Computed values

- hexagonal WB₂(0001) on a tetragonal AgAlSe₂(103) substrate: r²SCAN+rVV10 (remark: this method failed a lab check: work of separation) work of separation 2.59 J/m^2
- cubic NaBr(100) on a cubic GaSb(100) substrate, fit 2: r²SCAN+rVV10 work of separation 0.362 J/m^2, closest atomic contact across the interface 3.16 Å, interfacial dipole shift -0.924 eV
- sillenite Bi₁₂SiO₂₀(100) on a cubic GaN(100) substrate: r²SCAN+rVV10 work of separation 2.86 J/m^2, closest atomic contact across the interface 1.84 Å, interfacial dipole shift -3.77 eV
- rhombohedral Y₂C(101̄4) on an orthorhombic ScAlO₃(100) substrate: r²SCAN+rVV10 (remark: this method failed a lab check: work of separation) work of separation 1.51 J/m^2
- Pb(111) on CaO(001) (rock salt structure): r²SCAN+rVV10 (remark: this method failed a lab check: a work of adhesion's change between two substrates) work of separation 0.480 J/m^2, min(W_sep, 2γ_metal) 0.477 J/m^2, contact angle θ 88.6 deg
- cubic BaSe(100) on a cubic Na₂Se(110) substrate: r²SCAN+rVV10 work of separation 0.656 J/m^2, closest atomic contact across the interface 2.98 Å, interfacial dipole shift -0.506 eV
- Fm-3m CsF(110) on P42/mnm TiO2(110), fit 2: r²SCAN+rVV10 work of separation 0.586 J/m^2, closest atomic contact across the interface 1.85 Å, interfacial dipole shift -2.30 eV
- rhombohedral TlBiS₂(0001) on a tetragonal CuInSe₂(101) substrate: r²SCAN+rVV10 work of separation 0.386 J/m^2, closest atomic contact across the interface 2.71 Å, interfacial dipole shift -0.308 eV
- monoclinic HfO₂(101̄) on a trigonal CaZn₂As₂(101̄1) substrate: r²SCAN+rVV10 work of separation 1.05 J/m^2, closest atomic contact across the interface 1.98 Å, interfacial dipole shift -0.476 eV
- fcc Al(110) on an orthorhombic ScGe(010) substrate: r²SCAN+rVV10 work of separation 2.02 J/m^2, closest atomic contact across the interface 2.55 Å, work function of the film minus that of the substrate 1.40 eV
- cubic NdSe(100) on a fcc Au(111) substrate: r²SCAN+rVV10 work of separation 1.95 J/m^2, closest atomic contact across the interface 2.87 Å, work function of the film minus that of the substrate -2.75 eV
- cubic CoSi₂(110) on a monoclinic ScAl₃N₄(010) [wurtzite (11-20)] substrate, fit 2: r²SCAN+rVV10 (remark: this method failed a lab check: work of separation) work of separation 1.91 J/m^2
- rhombohedral KTbS₂(0001) on a tetragonal YPO₄(100) substrate: r²SCAN+rVV10 work of separation 0.208 J/m^2, closest atomic contact across the interface 2.85 Å, interfacial dipole shift -0.516 eV
- monoclinic Y₂MoO₆(110) on a tetragonal CuGaS₂(103) substrate: r²SCAN+rVV10 work of separation 0.882 J/m^2, closest atomic contact across the interface 1.90 Å, interfacial dipole shift -0.808 eV
- I4/mcm Co2B(110) on Pnma MoO3(100): r²SCAN+rVV10 (remark: this method failed a lab check: work of separation) work of separation 1.96 J/m^2
- orthorhombic LaGaO₃(100) on a cubic CsHgF₃(110) substrate: r²SCAN+rVV10 work of separation 1.51 J/m^2, closest atomic contact across the interface 1.92 Å, interfacial dipole shift 0.743 eV
- tetragonal Ti₂N(110) on a bcc W(110) substrate: r²SCAN+rVV10 work of separation 4.22 J/m^2, closest atomic contact across the interface 2.44 Å, work function of the film minus that of the substrate -1.59 eV
- Im-3m Ta(100) on P42/nmc HfO2(001): r²SCAN+rVV10 (remark: this method failed a lab check: work of separation) work of separation 2.43 J/m^2
- rhombohedral RbIO₃(112̄0) on a cubic GaAs(110) substrate: r²SCAN+rVV10 work of separation 0.469 J/m^2, closest atomic contact across the interface 1.72 Å, interfacial dipole shift -0.922 eV
- trigonal NiTe₂(0001) on an orthorhombic CaAg(001) substrate, fit 2: r²SCAN+rVV10 work of separation 1.50 J/m^2, closest atomic contact across the interface 2.82 Å, work function of the film minus that of the substrate 1.53 eV
- L21 Co₂FeAl(111) on a rock-salt LaBi(100) substrate: r²SCAN+rVV10 work of separation 2.13 J/m^2, closest atomic contact across the interface 2.65 Å, work function of the film minus that of the substrate 0.119 eV
- monoclinic CuAl(001) on a cubic NiAl(110) substrate: r²SCAN+rVV10 work of separation 2.75 J/m^2, closest atomic contact across the interface 2.34 Å, work function of the film minus that of the substrate -0.126 eV
- cubic BaSnO₃(110) on an orthorhombic ScAlO₃(100) substrate: r²SCAN+rVV10 work of separation 2.18 J/m^2, closest atomic contact across the interface 1.79 Å, interfacial dipole shift 0.139 eV
- HfO₂(100) (polar orthorhombic hafnia structure)/Pb(111) interface: r²SCAN+rVV10 (remark: this method failed a lab check: a work of adhesion's change between two substrates) work of separation 0.410 J/m^2, min(W_sep, 2γ_metal) 0.410 J/m^2, contact angle θ 96.9 deg